Simulation summary

According to r2SCAN+rVV10, arsenic incorporated on the platinum sublattice in L12 TiPt3 (No. 221) (1-in-24 replacement) has a density of states within about 0.4 eV of the Fermi level of 0.787 states/eV per atom.